r2SCAN run on Ni5GeS2 in I4/mmm, neutral Ni_Ge center, 32-atom cell finished: electronic DOS in a window of about ±0.4 eV centered on the Fermi energy = 0.575 states/eV per atom, spin polarization ratio near the Fermi energy = -8.72 %, total spin magnetic moment of the cell = 5.831 μ_B, maximum local spin moment = 1.107 μ_B
HSE06 run on Ba3SrMg8 in P3m1, neutral Mg vacancy (site 1 of 4), 36-atom cell finished: electronic DOS in a window of about ±0.4 eV centered on the Fermi energy = 0.693 states/eV per atom
PBEsol run on RaAs3 in C2/m, Rb_Ra center, 1 in 8 finished: electronic DOS in a window of about ±0.4 eV centered on the Fermi energy = 0.138 states/eV per atom
r2SCAN run on Fr2NiCl6 in Fm-3m finished: electron band mass = 1.50 m_e